DFT results

VNi₂Zn (Cmmm, No. 65)
functional: DFT-r2SCAN
bulk modulus K: 195 GPa

Cs8Ag3AuBi4 (C2/m)
functional: DFT-PBEsol
mixing energy relative to Cs₂AuBi and Cs₂AgBi in the Cmcm structure: 0.605 meV/atom

KTl (P63/mmc)
functional: HISS
computed energy separation between the highest filled and lowest empty states: 0.000 eV

ordered Sn₀.₄Si₀.₂Ge₀.₄ (C2/m, No. 12)
functional: PET-OMAD-S (machine-learned potential)
volume per atom: 22 A^3/atom

Cs₂SrMnBr₆ (P3̄m1, No. 164)
functional: PET-OMat-S (machine-learned potential)
modulus of rigidity (Hill average): 3.48 GPa
isotropic Young's modulus in the Voigt–Reuss–Hill (VRH) scheme: 9.07 GPa
elastic stiffness constant C11: 12.58 GPa
elastic stiffness constant C12: 4.55 GPa
elastic stiffness constant C13: 2.92 GPa
elastic stiffness constant C33: 24.40 GPa

FePd₅Sb (P4/mmm, No. 123), Co atom occupying a Fe lattice site, 1-in-4 replacement
functional: DFT-r2SCAN
remark: doubtful: it includes the strain energy of another functional's geometry
substitution energy: 0.6 eV

LiTl₂FeF₆ (Fm3̄m, No. 225), neutral Tl vacancy, relative to the pure elements, supercell of 40 atoms
functional: DFT-r2SCAN
defect formation energy: 3.3 eV

chalcopyrite cadmium tin arsenide, Zn atom occupying a Cd lattice site, 1-in-8 replacement
functional: DFT-PBEsol
average distance from the impurity site to the 4 nearest atoms: 2.498 Å
change in cell volume per atom: -1.312 %

GdCuO3 (Pnma), (100) surface, 12.5 Å film
functional: DFT-r2SCAN
electron affinity χ: 5.5 eV

Mg₄In₂AsPN₈ (Pm, No. 6)
functional: DFT (LDA)
remark: doubtful: it includes the strain energy of another functional's geometry
mixing energy relative to Mg₂InPN₄ and Mg₂InAsN₄ in the Pmn21 structure: 3.980 meV/atom

SnZnGe2O6 (C2/c), (001) surface, 10.6 Å film
functional: DFT-HSE06
ionization potential: 6.5 eV

In₁₆P₄SnAs₁₁ (P2, No. 3)
functional: DFT-r2SCAN
length of lattice vector a: 8.561 Å
unit cell dimension b: 12.30 Å
lattice constant c: 8.565 Å

BaCuSnSb(001) (Cmcm, No. 63), 12.0 Å thick film
functional: PET-MAD-S 1.6 (machine-learned potential)
surface energy γ: 0.5 J m⁻²

Ca4IrO6 (R-3c), Ba substituting for Ca (6-fold site), 1 in 16
functional: DFT-PBEsol
computed widest gap in the density of states around EF: 2.325 eV
computed energy separation between the highest filled and lowest empty states: 0.000 eV

La4SSe5 (Immm), (100) surface, 8.6 Å film
functional: DFT-PBEsol
surface energy γ: 0.7 J m⁻²

LiFeSn₂O₆ (C2/c, No. 15)
functional: DFT-PBEsol
remark: not the ground state
ΘD (elastic): 387.2 K

Ti₁₆Cu₂Ag₉ (C2/m, No. 12), short dopant–dopant distance
functional: DFT-PBEsol
D(E) averaged from about 0.4 eV below to about 0.4 eV above EF: 0.865 states/eV per atom
pair association energy (negative favors association): 0.037 eV

HfPd₃Ga₂ (P3̄m1, No. 164)
functional: r2SCAN+SOC
D(E) averaged from about 0.4 eV below to about 0.4 eV above EF: 0.422 states/eV per atom

Fe₆BSi₂ (P6̄2m, No. 189)
functional: DFT-PBEsol
volume per atom: 10 A^3/atom

VFeGa(110) (I4mm, No. 107), 10.0 Å thick film
functional: r2SCAN+rVV10
electron work function: 4.8 eV

ordered Ga₀.₄Al₀.₆Sb (I4̄m2, No. 119), neutral Ga vacancy, relative to the pure elements, supercell of 30 atoms
functional: DFT-PBEsol
defect formation energy: 2.4 eV

VRu4Si3 (P4/mmm)
functional: DFT-r2SCAN
magnetic moment: 0.1 μ_B/atom

La₂Ni₂SbP (P6̄m2, No. 187), neutral Sb-on-P antisite defect, relative to the pure elements, supercell of 24 atoms
functional: DFT-r2SCAN
defect formation energy: 0.8 eV

Mg₆In₂Ga(101̄0) (P6̄2m, No. 189), 13.9 Å thick film
functional: DFT-r2SCAN
mean distance to the closest neighbouring atom: 2.897 Å
z_max − z_min of the slab's atomic positions: 12.09 Å
shortest interatomic distance d_min: 2.791 Å